{"formula": "low-density non-crystalline InGaZnO4 (mass density 4.75 g/cm³)", "case": "O atom (bonded to 1 Ga and 2 Zn at 1.82 to 1.91 Å), defect-free, quenched sample 8", "xc": "DFT-r2SCAN", "remark": "such values missed their lab check; a learned potential made the glass", "¹⁷O quadrupole coupling C_Q (eQV_zz/h) [MHz]": 4.62, "electric field gradient asymmetry parameter": 0.83}
{"formula": "amorphous indium gallium zinc oxide with an atomic ratio of In:Ga:Zn = 1:1:2", "case": "O atom (bonded to 1 In and 2 Ga; 3.42 Å from the defect) at an O vacancy (charge +2; the missing O was bonded to 1 In, 1 Ga and 2 Zn; nearest metals Zn at 2.4 Å, In at 2.4 Å, Zn at 2.6 Å, Ga at 2.8 Å and Ga at 3.6 Å)", "xc": "HSE06 on r²SCAN geometries", "remark": "such values missed their lab check; a learned potential made the glass; includes a lasting rearrangement of the glass", "¹⁷O quadrupole coupling C_Q (eQV_zz/h) [MHz]": 4.65}
{"formula": "amorphous indium gallium zinc oxide with an atomic ratio of In:Ga:Zn = 4:1:1", "case": "O atom (bonded to 2 In and 1 Ga; 3.81 Å from the defect) at interstitial H (charge +1; as a hydroxyl; nearest metals In at 2.4 Å, In at 2.6 Å, In at 2.7 Å, Zn at 2.7 Å and In at 3.1 Å)", "xc": "LAK on r²SCAN geometries", "remark": "such values missed their lab check; a learned potential made the glass; the sign means little, as η is near 1", "¹⁷O quadrupole coupling C_Q (eQV_zz/h) [MHz]": -3.51}
{"formula": "indium gallium oxide (amorphous, 3 In per 1 Ga)", "case": "O atom (bonded to 2 In and 1 Ga at 1.80 to 2.12 Å), defect-free, quenched sample 3", "xc": "DFT-r2SCAN", "remark": "such values missed their lab check; a learned potential made the glass", "¹⁷O quadrupole coupling C_Q (eQV_zz/h) [MHz]": 5.23, "electric field gradient asymmetry parameter": 0.36}